Calculated properties

| crystal | space group | system | functional | remark | surface energy σ [J/m^2] | expt. |
|---|---|---|---|---|---|---|
| AlNa$_3$GeSe | No. 46 | (010) surface plane, 13.8 Å thick film | PET-OMat-S (machine-learned potential) | - | 0.23 | - |
| NiCoFe$_2$ | No. 123 | (110) surface plane, 4.0 Å thick film | EAM (force field) | doubtful: the cells may differ in a second way, such as a distortion that only some of them made, so their differences needn't come from the stated change | 1.66 | - |
| Pd2Au3Ag | C2/m | (100) surface, 11.6 Å film | r2SCAN | - | 1.08 | - |
| hexagonal InGaO3 | P63/mmc | (10-10) surface, 5.7 Å film | SevenNet-0 (machine-learned potential) | - | 0.70 | - |
| NiPdGe | No. 31 | (100) surface plane, 3.9 Å thick film | PBEsol | - | 1.63 | - |
| pyrite palladium diselenide | - | (100) surface plane, 12.4 Å thick film | PET-OMat-S (machine-learned potential) | - | 0.20 | - |
| Al$_2$NP | No. 156 | (11-20) surface plane, 7.0 Å thick film | PBE+D3(BJ) | doubtful: it includes the strain energy of another functional's geometry | 0.68 | - |
| Sr2HfZrO6 | I4/m | (100) surface, 11.5 Å film | PBEsol | - | 1.25 | - |
| wurtzite indium antimonide | No. 186 | (11-20) surface plane, 11.4 Å thick film | PBE | doubtful: it includes the strain energy of another functional's geometry | 0.29 | - |
| RuSbS | P21/c | (001) surface, 11.5 Å film | MACE-MPA-0 (machine-learned potential) | - | 0.96 | - |
| beta-tin nitride | - | (0001) surface plane, 6.9 Å thick film | PBEsol | - | 1.39 | - |
| D024 Ni$_3$Ti | - | (0001) surface plane, 6.2 Å thick film | PET-OMat-S (machine-learned potential) | - | 2.10 | - |
| Ru$_2$TaSc | No. 225 | (110) surface plane, 6.7 Å thick film | PBEsol | - | 2.62 | - |
| ZrGeSb | No. 129 | (101) surface plane, 3.5 Å thick film | PBEsol | - | 1.33 | - |
| LaB6 | Pm-3m | (111) surface, 4.8 Å film | PBEsol | - | 1.90 | - |
| delta-hafnium nitride | - | (110) surface plane, 12.7 Å thick film | BLYP | doubtful: it includes the strain energy of another functional's geometry | 2.28 | - |
| strontium monosilicide | No. 63 | (100) surface plane, 4.7 Å thick film | rev-vdW-DF2 | doubtful: it includes the strain energy of another functional's geometry | 0.97 | - |
| Al$_2$In$_3$As$_4$Sb | No. 8 | (010) surface plane, 4.3 Å thick film | PET-OMat-S (machine-learned potential) | - | 0.41 | - |
| theta-alumina | - | (001) surface plane, 21.9 Å thick film | PBE+rVV10L | doubtful: it includes the strain energy of another functional's geometry | 1.71 | Al2O3 (phase not stated): mean surface energy = 0.9 J/m² |
| WC-type niobium nitride | - | (11-20) surface plane, 10.3 Å thick film | revPBE | doubtful: it includes the strain energy of another functional's geometry | 2.71 | - |
| beta-HgS | F-43m | (110) surface, 10.4 Å film | PW91 | doubtful: it includes the strain energy of another functional's geometry | 0.20 | - |
| yttrium niobate | No. 4 | (100) surface plane, 15.6 Å thick film | r2SCAN | doubtful: it includes the strain energy of another functional's geometry | 1.08 | - |
| HfZrTiN3 | Imm2 | (010) surface, 4.5 Å film | PET-MAD-S 1.6 (machine-learned potential) | - | 1.51 | - |
| MoWNb$_2$ | No. 65 | (010) surface plane, 9.1 Å thick film | PET-MAD-S 1.6 (machine-learned potential) | - | 2.62 | - |